DFT results

formula; symmetry; system; method; remark; result
CdLiNaS₄Sn; P2/c; (20-1) face; band alignment (HSE06, as a correction to r2SCAN+rVV10); -; "height of the HSE06 conduction band edge above the water reduction level at pH 7 0.38 eV; depth of the valence band edge below the water oxidation level at pH 7 with the HSE06 hybrid functional 0.66 eV; lower of the HER and OER driving forces at pH 7 for the most stable facet (HSE06) 0.38 eV"
AgAl₂LiSe₄; I-4; (101) face, against: water; band alignment (HSE06, as a correction to r2SCAN+rVV10); "from the mean of two faces 0.5 eV apart; about 0.4 eV more on a face of like energy"; height of the HSE06 conduction band edge above the water reduction level at pH 7 0.67 eV
WSi2N4; P63/mmc; (0001) surface; band alignment (HSE06, as a correction to r2SCAN+rVV10); -; "height of the HSE06 conduction band edge above the water reduction level at pH 7 1.19 eV; depth of the valence band edge below the water oxidation level at pH 7 with the HSE06 hybrid functional 0.16 eV; lower of the HER and OER driving forces at pH 7 for the most stable facet (HSE06) 0.16 eV"
Nb₄O₁₁Tl₂; C2; (100) face, against: water; band alignment (HSE06, as a correction to r2SCAN+rVV10); -; "height of the HSE06 conduction band edge above the water reduction level at pH 7 0.62 eV; depth of the valence band edge below the water oxidation level at pH 7 with the HSE06 hybrid functional 1.15 eV; lower of the HER and OER driving forces at pH 7 for the most stable facet (HSE06) 0.62 eV"